Relaxed structures from a DFT study of the gas-phase abstraction Ga(C2H5)3 + Cl → Ga(C2H4)(C2H5)2 + HCl

They can include metastable forms and fragments. Learned potentials proposed many of the starting structures.

The reactants' complex (6 C, 1 Cl, 1 Ga and 15 H atoms, doublet), relaxed in ωB97X-D3(BJ):
23
pbc="F F F"
Ga -0.706 -0.639 0.237
C 0.626 -2.072 -0.002
H 0.03 -2.997 -0.103
H 1.138 -1.938 -0.971
C 1.635 -2.225 1.139
H 1.128 -2.298 2.115
H 2.261 -3.125 1.021
H 2.322 -1.364 1.193
C -1.842 0.252 -1.103
H -2.652 -0.471 -1.312
H -1.282 0.355 -2.048
C -2.441 1.591 -0.666
H -3.177 1.973 -1.393
H -1.665 2.368 -0.561
H -2.948 1.504 0.308
C 0.83 1.213 0.692
H 1.305 0.693 1.53
H 0.022 1.903 0.959
C 1.587 1.419 -0.575
H 2.317 2.243 -0.446
H 2.161 0.524 -0.861
H 0.926 1.702 -1.408
Cl -1.575 -0.611 2.254
